Formula	Space group	Case	Functional	Remark	Result
tetragonal TiMgO3	P4mm	at 15 gigapascals	SCAN	doubtful	orientationally averaged effective hole mass (harmonic average) 1.394 m₀
tetragonal GaAl5Y2N8	P4/mmm	constrained to the Y2Sc5GaN8 lattice	DFT-PBEsol	-	orientationally averaged effective hole mass (harmonic average) 0.330 m₀
tetragonal Hf2LaNaO6	P4/mmm	-	WC	doubtful	orientationally averaged effective hole mass (harmonic average) 1.637 m₀
rocksalt MgS	-	-	GLLB-SC	-	orientationally averaged effective hole mass (harmonic average) 0.578 m₀
trigonal TlKI2	P-3m1	-	PW91	-	orientationally averaged effective hole mass (harmonic average) 1.093 m₀
monoclinic ZnN4H8Br2	C2/m	-1% (001) biaxial strain	DFT-r2SCAN	doubtful	orientationally averaged effective hole mass (harmonic average) 1.211 m₀
Bi2S3	-	sheet, +2% biaxial strain in its plane	DFT-r2SCAN	-	orientationally averaged effective hole mass (harmonic average) 1.737 m₀; ΔE vs. the undeformed cell 3.303 meV atom⁻¹; mean in-plane stress (σxx + σyy)/2 (negative in compression) 0.652 N/m
monoclinic WO3	P21/c	-	TPSS	doubtful	orientationally averaged effective hole mass (harmonic average) 1.727 m₀
monoclinic HgCd4Mg3S8	Pm	-	DFT (LDA)	-	orientationally averaged effective hole mass (harmonic average) 0.421 m₀
tetragonal CrO	P42/mmc	(001) biaxial strain, ε∥ = +1.6%, ε⊥ = 0	DFT-r2SCAN	doubtful	orientationally averaged effective hole mass (harmonic average) 4.483 m₀
rhombohedral NbTaLi2O6	R3	-	PW91	-	orientationally averaged effective hole mass (harmonic average) 2.056 m₀
BiNaCl4	-	2D form	DFT-PBEsol	-	orientationally averaged effective hole mass (harmonic average) 2.268 m₀
rhombohedral TaBiCs4Cl12	R-3m	-0.5% (0001) biaxial strain	WC	-	orientationally averaged effective hole mass (harmonic average) 3.304 m₀
B4N3P	Imm2	-	PBEsol+D3(BJ)	doubtful	orientationally averaged effective hole mass (harmonic average) 0.432 m₀
Se5O	C2	-	PBE+rVV10L	-	orientationally averaged effective hole mass (harmonic average) 0.451 m₀
β-cristobalite SiO2	Fd-3m	-1.2% [001] uniaxial strain	DFT-PBE	doubtful	orientationally averaged effective hole mass (harmonic average) 1.394 m₀
tetragonal ordered Si0.5Ge2.5N4	I-4	-	TASK	doubtful	orientationally averaged effective hole mass (harmonic average) 1.393 m₀
monoclinic ZrCl4	P2/c	-	PBE+D3(BJ)	doubtful	orientationally averaged effective hole mass (harmonic average) 1.843 m₀
hexagonal CuRb5Se3	P-62m	+3% (11-20) biaxial strain	DFT-r2SCAN	doubtful	orientationally averaged effective hole mass (harmonic average) 3.093 m₀
MgPb2S2Se	Immm	-	DFT-PBE	-	orientationally averaged effective hole mass (harmonic average) 0.248 m₀; polycrystalline shear modulus in the Voigt-Reuss-Hill approximation 21.37 GPa; Hill-averaged Young's modulus 56.69 GPa; Poisson's ratio (Hill) 0.327; polycrystalline P-wave velocity 3.586 km/s
tetragonal VScCa2O6	I4/m	+1% (001) biaxial strain	r2SCAN+rVV10	doubtful	orientationally averaged effective hole mass (harmonic average) 2.245 m₀
KBBF (Be2KBO3F2)	-	(0001) biaxial strain, ε∥ = -2.25%, ε⊥ = 0	DFT (LDA)	-	orientationally averaged effective hole mass (harmonic average) 1.981 m₀
monoclinic In2AlSc5N8	P2	-2.25% (001) biaxial strain	mBJ	-	orientationally averaged effective hole mass (harmonic average) 0.646 m₀
tetragonal InCsClBr	P4mm	-	DFT-PBE	doubtful	orientationally averaged effective hole mass (harmonic average) 1.306 m₀